Simulation summary

(Ba, Ta) co-doped monoclinic Hf$_{0.5}$Zr$_{0.5}$O$_{2}$ (P21/c) with 3.12% Ba and 6.25% Ta on the cation sites, fully relaxed, single Zr$_{15}$Hf$_{14}$Ta$_{2}$BaO$_{64}$ SQS
functional: r2SCAN+rVV10
mean Bader charge of Ta: 3.04 e
mean Bader charge of Hf: 2.72 e
mean Bader charge of Zr: 2.68 e
mean Bader charge of Ba: 1.54 e
mean Bader charge of O: -1.34 e